Task: estimate the MS-B86bl result for SnZnSCl2 in Cmcm, no. 63.
Answer: theoretical band gap 2.5 eV

Q: What does GGA-PBEsol give for the (110) face of ordered Ba0.5Ca0.5Au in P4/mmm, no. 123 (film 5.3 angstroms in thickness)?
A: The surface energy σ is 0.5 J m-2.

Task: estimate the TM result for BiSn2Ni3 in Cmcm, no. 63 (remark: doubtful: it includes the strain energy of another functional's geometry).
Answer: ΔH_f -0.2 eV per atom

Q: What does r²SCAN give for NiGaO3 in R-3 (remark: without LO-TO splitting)?
A: The highest optical phonon frequency at Γ is 697 cm-1.

Q: What does r²SCAN give for InFe4Zr3 in C2/m, no. 12?
A: The unit cell dimension a is 7.673 angstrom, the length of lattice vector b is 4.431 angstrom, the c lattice constant is 7.669 angstrom, the D_calc is 8.268 g/cm³, the mean distance to the closest neighbouring atom is 2.664 angstrom and the mean bond length at the Zr site for 8-fold coordination is 2.704 angstrom.

Task: estimate the PBEsol+DMFT result for Pb3RuO6 in Cmc21, no. 36.
Answer: highest long-lived on-site d-electron moment in the paramagnetic (PM) phase 1.212 μ_B and instantaneous d-shell moment (maximum over sites) 1.926 μ_B

Task: estimate the HSE result for tin-site lutetium in A15 SnMo3 (1 in every 8 substituted).
Answer: energy of substitution 1.6 eV

Task: estimate the r2SCAN+SOC result for calcium-site tantalum in YCa6Se8 in I4/mmm, no. 139 (1 in every 12 substituted).
Answer: DOS near E_F (about ±0.4 eV) 0.210 states/eV per atom

Q: What does PBEsol+DMFT give for TiPrGe in P4/nmm, no. 129 (remark: 4f levels left out)?
A: The theoretical band gap is 0.0 eV.

Task: estimate the GGA-PBEsol result for Bi substituting for Si in La4Si2Sb in I-42d (1 in 8).
Answer: DOS near E_F (about ±0.4 eV) 0.737 states/eV per atom

Q: What does r²SCAN give for the (010) face of Cu2Pd2Ba3 in C2/m, no. 12 (film 6.6 angstroms in thickness)?
A: The electron work function is 2.7 eV.

Task: estimate the r2SCAN+SOC result for the (10-11) face of MoW2Ta2 in R-3m, no. 166 (film 11.3 angstroms in thickness).
Answer: electron work function 3.9 eV

Q: What does GGA-PBEsol give for a (001) film of YScSb2 (about 8 Å thick ({110} on the underlying cubic axes), with P for the outermost Sb)?
A: The mean distance to the closest neighbouring atom is 2.735 angstrom, the out-of-plane distance between the outermost atoms is 5.776 angstrom and the d_NN between a substituted site and the rest of the film is 2.588 angstrom.

Task: estimate the GAM result for the (110) face of SnInAg in F-43m, no. 216 (film 4.7 angstroms in thickness).
Answer: electron work function 4.1 eV

Task: estimate the r²SCAN result for the neutral oxygen interstitial in Rh4MgSr in F-43m, no. 216 (periodic cell with 24 atoms).
Answer: largest atomic shift in the host crystal 0.298 angstrom

Task: estimate the r²SCAN result for the (100) surface of Cu5In in Cmmm (7.6 Å film).
Answer: electron work function 4.4 eV